First-principles data

Q: What does r2SCAN+rVV10 give for CsPaO3 (Pm-3m)?
A: The net magnetic moment μ is 0.00 Bohr magnetons per atom.

Task: estimate the r2SCAN+rVV10 result for Li3Sb4O12 (P-1) (remark: the magnetic order is undecided).
Answer: net magnetic moment μ 0.05 Bohr magnetons per atom

Q: What does DFT-r2SCAN give for Ti₂InO (C2/m, No. 12) (ISPIN = 1)?
A: The E_f is -1.40 eV/atom.

Q: What does r2SCAN+U+rVV10 give for Li₂Mo₂O₇ (lithium dimolybdate) (P1̄, No. 2)?
A: The ρ is 4.23 g/cm3 and the energy relative to competing phases is 54 meV/atom.

Task: estimate the DFT-r2SCAN result for the (101̄1) face of ZrPtGe (P6̄m2, No. 187).
Answer: E_surf 1.14 J/m^2

Task: estimate the r2SCAN+rVV10 result for CsHf₁₂Ge₁₂Sb₈Te₄ (Fmmm, No. 69).
Answer: atomic volume 24.4 A^3/atom

Q: What does r2SCAN+rVV10 give for LaAg₈Te₆ (R3̄, No. 148)?
A: The calculated bandgap energy is 0.00 eV.

Task: estimate the DFT-r2SCAN result for BiTaO₄ (bismuth tantalate) (C2/c, No. 15).
Answer: bulk modulus B0 144 GPa